adsorbate-free Pd (111) facet, surface Pd atom (bonded to 9 Pd, and to N and Si of the adsorbate; 0.1 Å above the adsorbate-free surface's top heavy atom) beside reacted SiH(NMe2)3 (split into C6H18N3Si (on Pd) and H (on Pd)), adsorbed at a surface density of 0.95 × 10¹⁴ per cm² by PBEsol ΔSCF on r2SCAN+rVV10 geometries (remark: its lab check passed, but had no case like this; other products may be lower) → Pd 3d5/2 BE (vs. E$_{F}$, one-point calibration to experiment) 335.50 eV, ΔBE(Pd 3d5/2) vs. the substrate peak 0.41 eV